Calculated properties

Y2Te2Se(0001) in P-3m1 | r²SCAN+rVV10 | γ_surf: 0.12 J/m²
CsScW2O8(0001) in P-3m1 | r²SCAN+rVV10 | γ_surf: 0.28 J/m²